DFT results

CuBe2CoO4 [P-3m1], temperature: 300 by r²SCAN+U => lattice thermal conductivity in its best direction at 300 K by the Boltzmann equation in r2SCAN+U 156.21 W/(m K), mean lattice thermal conductivity with one isotope of each element at 300 K by the Boltzmann equation in r2SCAN+U 129.63 W/(m K), share of the heat-carrying phonons' scattering that is by four-phonon collisions at 300 K by the Boltzmann equation in r2SCAN+U 4.9 %, free path beyond which half of the heat is carried at 300 K by the Boltzmann equation in r2SCAN+U 85.5 nm, lattice thermal conductivity along a at 300 K by the Boltzmann equation in r2SCAN+U 156.21 W/(m K), lattice thermal conductivity along b at 300 K by the Boltzmann equation in r2SCAN+U 156.21 W/(m K)
Mo2O3 (molybdenum oxide) [R-3c], temperature: 300, grain: 20 by r²SCAN+U (remark: without scattering by spins) => lattice thermal conductivity in its best direction at 300 K by the Boltzmann equation in r2SCAN+U 41.02 W/(m K), mean lattice thermal conductivity with one isotope of each element at 300 K by the Boltzmann equation in r2SCAN+U 31.39 W/(m K), lattice thermal conductivity along a at 300 K by the Boltzmann equation in r2SCAN+U 24.45 W/(m K), lattice thermal conductivity along b at 300 K by the Boltzmann equation in r2SCAN+U 24.45 W/(m K), lattice thermal conductivity along c at 300 K by the Boltzmann equation in r2SCAN+U 41.02 W/(m K)
CoAl(BO3)2 [R-3], temperature: 300, grain: 20 by r²SCAN+U => lattice thermal conductivity in its best direction at 300 K by the Boltzmann equation in r2SCAN+U 50.86 W/(m K), mean lattice thermal conductivity with one isotope of each element at 300 K by the Boltzmann equation in r2SCAN+U 48.05 W/(m K), share of the heat-carrying phonons' scattering that is by four-phonon collisions at 300 K by the Boltzmann equation in r2SCAN+U 2.0 %, free path beyond which half of the heat is carried at 300 K by the Boltzmann equation in r2SCAN+U 65.8 nm, lattice thermal conductivity along a at 300 K by the Boltzmann equation in r2SCAN+U 50.86 W/(m K), lattice thermal conductivity along b at 300 K by the Boltzmann equation in r2SCAN+U 50.86 W/(m K)
LiCuO2 (lithium copper oxide) [C2/m], temperature: 300 by r²SCAN+U => lattice thermal conductivity in its best direction at 300 K by the Boltzmann equation in r2SCAN+U 33.09 W/(m K), mean lattice thermal conductivity with one isotope of each element at 300 K by the Boltzmann equation in r2SCAN+U 15.67 W/(m K), share of the heat-carrying phonons' scattering that is by four-phonon collisions at 300 K by the Boltzmann equation in r2SCAN+U 15.3 %, free path beyond which half of the heat is carried at 300 K by the Boltzmann equation in r2SCAN+U 15.5 nm, lattice thermal conductivity along a at 300 K by the Boltzmann equation in r2SCAN+U 6.10 W/(m K), lattice thermal conductivity along b at 300 K by the Boltzmann equation in r2SCAN+U 33.09 W/(m K)
MgGeWO6 [P42nm], temperature: 300 by r²SCAN+U => lattice thermal conductivity in its best direction at 300 K by the Boltzmann equation in r2SCAN+U 12.28 W/(m K), mean lattice thermal conductivity with one isotope of each element at 300 K by the Boltzmann equation in r2SCAN+U 11.49 W/(m K), share of the heat-carrying phonons' scattering that is by four-phonon collisions at 300 K by the Boltzmann equation in r2SCAN+U 3.3 %, free path beyond which half of the heat is carried at 300 K by the Boltzmann equation in r2SCAN+U 55.9 nm, lattice thermal conductivity along a at 300 K by the Boltzmann equation in r2SCAN+U 12.28 W/(m K), lattice thermal conductivity along b at 300 K by the Boltzmann equation in r2SCAN+U 12.28 W/(m K)
BiMnTiO5 (bismuth manganese titanium oxide) [Pbam], temperature: 300 by r²SCAN+U (remark: without scattering by spins) => lattice thermal conductivity in its best direction at 300 K by the Boltzmann equation in r2SCAN+U 3.17 W/(m K), mean lattice thermal conductivity with one isotope of each element at 300 K by the Boltzmann equation in r2SCAN+U 2.72 W/(m K), lattice thermal conductivity along a at 300 K by the Boltzmann equation in r2SCAN+U 2.29 W/(m K), lattice thermal conductivity along b at 300 K by the Boltzmann equation in r2SCAN+U 2.68 W/(m K), lattice thermal conductivity along c at 300 K by the Boltzmann equation in r2SCAN+U 3.17 W/(m K)
Cs4Cu6O5 (cesium copper oxide) [P-62c], temperature: 300 by r²SCAN+U => lattice thermal conductivity in its best direction at 300 K by the Boltzmann equation in r2SCAN+U 0.38 W/(m K), mean lattice thermal conductivity with one isotope of each element at 300 K by the Boltzmann equation in r2SCAN+U 0.32 W/(m K), share of the heat-carrying phonons' scattering that is by four-phonon collisions at 300 K by the Boltzmann equation in r2SCAN+U 30.0 %, free path beyond which half of the heat is carried at 300 K by the Boltzmann equation in r2SCAN+U 1.2 nm, lattice thermal conductivity along a at 300 K by the Boltzmann equation in r2SCAN+U 0.29 W/(m K), lattice thermal conductivity along b at 300 K by the Boltzmann equation in r2SCAN+U 0.29 W/(m K)
β-VO(PO4) [Pnma], temperature: 300 by r²SCAN+U => lattice thermal conductivity in its best direction at 300 K by the Boltzmann equation in r2SCAN+U 9.53 W/(m K), mean lattice thermal conductivity with one isotope of each element at 300 K by the Boltzmann equation in r2SCAN+U 5.38 W/(m K), share of the heat-carrying phonons' scattering that is by four-phonon collisions at 300 K by the Boltzmann equation in r2SCAN+U 11.9 %, free path beyond which half of the heat is carried at 300 K by the Boltzmann equation in r2SCAN+U 16.5 nm, lattice thermal conductivity along a at 300 K by the Boltzmann equation in r2SCAN+U 2.96 W/(m K), lattice thermal conductivity along b at 300 K by the Boltzmann equation in r2SCAN+U 9.53 W/(m K)